First-principles data

1. tetragonal Al$_{4}$Mo in No. 87: SevenNet-0 (machine-learned potential) (remark: doubtful: it relaxed to a cell whose proportions differ from the given one's by over 8%) incompressibility 114 GPa
2. Zr4Ti4Cu3Ag in I4mm: DFT (PBEsol) incompressibility 120 GPa
3. orthorhombic Al$_{8}$AsN$_{2}$P$_{4}$Sb in No. 38: PET-OMAD-S (machine-learned potential) incompressibility 87 GPa
4. cubic C$_{2}$SnTi$_{6}$Tl in No. 225: DFT-LDA incompressibility 173 GPa
5. trigonal Ga$_{6}$Hf$_{10}$N in No. 162: MACE-MPA-0 (machine-learned potential) incompressibility 122 GPa
6. rhombohedral C$_{7}$MoNb$_{4}$Ta$_{2}$ in No. 166: DFT (PBEsol) incompressibility 332 GPa
7. monoclinic CaPb$_{2}$S$_{2}$SnTe$_{2}$ in No. 10: r2SCAN meta-GGA incompressibility 48 GPa
8. monoclinic Ba$_{6}$Ge$_{4}$In$_{3}$Zn in No. 5: PET-MAD-S 1.6 (machine-learned potential) incompressibility 34 GPa
9. orthorhombic HfNb$_{2}$Si$_{2}$W in No. 42: PET-OMAD-S (machine-learned potential) incompressibility 172 GPa
10. cubic Pt$_{4}$SSe$_{3}$ in No. 221: DFT (PBEsol) incompressibility 158 GPa
11. orthorhombic Hg$_{2}$MgSe$_{3}$ in No. 44: DFT (PBEsol) incompressibility 49 GPa
12. AuHgS in C2/m: DFT (PBEsol) incompressibility 36 GPa
13. orthorhombic AlCu$_{2}$Ga$_{2}$NiSc$_{2}$Zr in No. 38: PET-OMat-S (machine-learned potential) incompressibility 105 GPa
14. CaPtGe in Imm2: DFT (PBEsol) incompressibility 99 GPa
15. tetragonal AlCu$_{2}$Pt in No. 119: SevenNet-l3i5 (machine-learned potential) incompressibility 159 GPa
16. monoclinic Al$_{2}$GaIn$_{3}$N$_{6}$ in No. 5: PET-OMat-S+D3(BJ) (machine-learned potential) incompressibility 154 GPa
17. monoclinic Co$_{4}$Ni$_{3}$Pd in No. 12: EAM (force field) incompressibility 173 GPa
18. Mg3PdAu5Zn3 in Imm2: r2SCAN meta-GGA incompressibility 114 GPa
19. monoclinic LaO$_{6}$Sr$_{2}$Ta in No. 12: MACE-MPA-0+D3(BJ) (machine-learned potential) incompressibility 126 GPa
20. tetragonal AuFe$_{2}$Pd$_{3}$ in No. 123: DFT (PBEsol) incompressibility 191 GPa
21. tetragonal Br$_{4}$CsH$_{2}$K in No. 97: WC incompressibility 13 GPa
22. orthorhombic AgCu$_{3}$Mo$_{2}$Pd$_{10}$ in No. 38: MACE-MPA-0 (machine-learned potential) incompressibility 164 GPa
23. MoCuAl2 in P4/mmm: HSE06 hybrid DFT incompressibility 157 GPa
24. ThNAt in P4/nmm: rVV10 incompressibility 39 GPa
25. Cd5Se2STe2 in Imm2: Stillinger-Weber (force field) incompressibility 50 GPa
26. orthorhombic C$_{5}$N$_{3}$V$_{8}$W$_{4}$Zr$_{4}$ in No. 42: MACE-MPA-0 (machine-learned potential) incompressibility 205 GPa
27. rhombohedral HfS$_{2}$Sn in No. 166: DFT (PBEsol) incompressibility 59 GPa
28. trigonal BiIn$_{4}$Sb$_{3}$Sn$_{4}$ in No. 156: MACE-MPA-0 (machine-learned potential) incompressibility 30 GPa
29. NiO2F in C2221: r2SCAN meta-GGA incompressibility 117 GPa
30. tetragonal FeMg$_{4}$Rh$_{5}$ in No. 123: MACE-MPA-0 (machine-learned potential) incompressibility 124 GPa
31. monoclinic Au$_{3}$Ga$_{4}$Mg$_{2}$Sr$_{2}$Zn in No. 8: MACE-MPA-0 (machine-learned potential) incompressibility 57 GPa
32. hexagonal gallium nitride in No. 187: rev-vdW-DF2 incompressibility 88 GPa [experiment: GaN (wurtzite, P63mc): bulk modulus 210 GPa (300 K, adiabatic, from the measured elastic constants)]